Computed values

Compound, Case, Functional, Remark, Result
amorphous SiO2 with 4.1 Si-CH3 groups/nm², "reaction RuO4 → RuO4 (which only trades O with the surface, and is left with no bond to it), supercell area of 1.45 nm²", HSE06-D3(BJ)//r²SCAN+rVV10, "not checked against measurements; a product has no bond to the surface, and might desorb; may include the release of crowding strain; one patch of a glass that a learned potential made; other bonds change too; the slab may have a lower form", ΔE_rxn (separated reactants → adsorbed products) -0.37 eV
the reaction MoO(acac)2* → MoO(acac)* + acac* on Mo(110), acac: acetylacetonate, r²SCAN+rVV10//rev-vdW-DF2, this method puts whole depositions too far uphill, ΔE of reaction with adsorbates at infinite separation -0.89 eV
bare Ru(0001), "reaction Ru(PhEt)(Et-chd) → Ru(PhEt)* + Et-chd* (Ru(PhEt)(Et-chd) = (1-ethyl-1,4-cyclohexadiene)(ethylbenzene)ruthenium) at a full inhibitor layer of ethanol (bound by EtOH → C2H5O* + ½ H2; 5.7 per nm²), less one molecule per cell,, 1.57 nm² cell", rev-vdW-DF2//r²SCAN+rVV10, "not checked against measurements; the inhibitors move aside, over an unknown barrier", ΔE_rxn (separated reactants → adsorbed products) 0.98 eV
C–O bond scission in cyclo[CH(O)CHCHCHCH]* to give C5H5* and O* on Rh(111), -, optB88-vdW//rev-vdW-DF2, not checked against measurements, ΔE of reaction with adsorbates at infinite separation -0.97 eV
amorphous HfO2 surface with an OH density of 6.7 nm⁻², "reaction [C5H7O2]* + HfCp2Me2 → Me* + [C5H7O2]Hf(C5H5)2Me* (HfCp2Me2 = bis(cyclopentadienyl)dimethylhafnium) at a full inhibitor layer of acetylacetone (enol) (bound by Hacac + OH* → C5H7O2* + H2O; 3.3 per nm²), supercell area of 1.19 nm²", optB88-vdW//r²SCAN+rVV10, "not checked against measurements; a product has no bond to the surface, and might desorb; one patch of a glass that a learned potential made", ΔE_rxn (separated reactants → adsorbed products) -0.30 eV
the reaction COH* → CO* + H* on Al-terminated RuAl(100), -, optB88-vdW//rev-vdW-DF2, not checked against measurements, ΔE of reaction with adsorbates at infinite separation -1.01 eV
the reaction SiClN(CH3)2* → SiN(CH3)2* + Cl* on Si-terminated tetragonal MoSi2(112), -, r²SCAN+rVV10//rev-vdW-DF2, not checked against measurements, ΔE of reaction with adsorbates at infinite separation 0.03 eV
TiI* + H* → Ti* + HI* on an Al-terminated Al3Ti(110) slab, -, RPBE//rev-vdW-DF2, this method puts whole depositions too far uphill, ΔE of reaction with adsorbates at infinite separation 2.17 eV
reaction Ir(EtCp)(cod)* → Ir(cyclo[CCH2CH2CHCHCH2CH2CH])(EtCp)* + H* on Ir(111), "cod: 1,5-cyclooctadiene", RPBE//rev-vdW-DF2, this method puts whole depositions too far uphill, ΔE of reaction with adsorbates at infinite separation -0.90 eV
fragmentation of surface-bound Mo(NH)(CO)2 into surface-bound Mo(NH)(CO) and CO on the (001) face of beta-Mo2N terminated by molybdenum and nitrogen, -, r²SCAN+rVV10//rev-vdW-DF2, this method puts whole depositions too far uphill, ΔE of reaction with adsorbates at infinite separation 0.04 eV
a-WO3 with 4.1 OH/nm² (W native oxide model), "reaction MoO2Br2 → MoO2Br* + Br*, supercell area of 1.46 nm²", HSE06-D3(BJ)//r²SCAN+rVV10, not checked against measurements; a structure isn't fully relaxed; one patch of a glass that a learned potential made, ΔE_rxn (separated reactants → adsorbed products) -0.68 eV
bond-breaking step that turns adsorbed Hf(NH2)Cl into adsorbed Hf(NH2) plus chlorine adatom on Hf/N-terminated HfN(100), -, optB88-vdW//rev-vdW-DF2, this method puts whole depositions too far uphill; the program warned about an electronic state, ΔE of reaction with adsorbates at infinite separation 0.98 eV
dissociation step SiFN(CH3)2(a) → N(CH3)2(a) + SiF(a) on the Si-terminated C49-TiSi2(021) slab (bulk cell with a < c < b), -, optB88-vdW//rev-vdW-DF2, not checked against measurements, ΔE of reaction with adsorbates at infinite separation -0.34 eV
amorphous Al2O3 with 7.2 F per nm², "reaction MoOCl4 → MoOCl3* + Cl*, 1.11 nm² cell", r²SCAN+rVV10, not checked against measurements; one patch of a glass that a learned potential made; the slab has a lower form, ΔE_rxn (separated reactants → adsorbed products) -1.21 eV
the reaction Al(acac)I* → Al(acac)* + I* on Al/Ni-terminated NiAl(110), acac: acetylacetonate, RPBE//rev-vdW-DF2, this method puts whole depositions too far uphill, ΔE of reaction with adsorbates at infinite separation -0.04 eV
bare W(110), "reaction Hf(MeCp)2Me2 → C14H19Hf* + H* (by C-H scission; Hf(MeCp)2Me2 = dimethylbis(methylcyclopentadienyl)hafnium) at a full inhibitor layer of aniline (bound by aniline → C6H6N* + ½ H2; 2.0 per nm²), 1.48 nm² cell", optB88-vdW//r²SCAN+rVV10, not checked against measurements, ΔE_rxn (separated reactants → adsorbed products) -1.19 eV
bare Cu(111) slab, "reaction H2 → H* + H*, supercell area of 0.88 nm²", rev-vdW-DF2//r²SCAN+rVV10, not checked against measurements, "ΔE, separated reactants → adsorbed products, annealed surface -0.38 eV"
bond-breaking step that turns adsorbed CH3NH2 into adsorbed CH2NH2 plus hydrogen adatom on N/Ti-terminated TiN(100), -, rev-vdW-DF2, not checked against measurements, ΔE of reaction with adsorbates at infinite separation 1.09 eV
amorphous Si3N4 with 4.3 NH2 and 4.3 NH per nm², "reaction [C4H7O2]* + HfCl4 → Cl* + [C4H7O2]HfCl3 at a full inhibitor layer of butanoic acid (bound by nPrCOOH + NH2* → C4H7O2* + NH3; 4.3 per nm²), less one molecule per cell,, 1.16 nm² cell", HSE06-D3(BJ)//r²SCAN+rVV10, not checked against measurements; its edge-sharing tetrahedra may be unusually reactive; one patch of a glass that a learned potential made; the slab has a lower form, ΔE_rxn (separated reactants → adsorbed products) -0.91 eV; reaction energy between isolated reactants and isolated products 0.30 eV